Calculations on MoF6* dissociation to MoF5* + F* on CO/Mo(110) with 10.7 CO species/nm² (cell cross-section 1.12 nm^2) with harmonic transition-state theory on optB88-vdW//rev-vdW-DF2 (remark: the same calculation in rev-vdW-DF2 missed its lab check on clean surfaces' barriers; any barrier to entering the layer is left out; may be too fast, as any rise to the separated fragments isn't counted) yield a base-10 logarithm of the reaction probability per incident gas molecule at 300 °C, if not blocked by the layer of -3.8.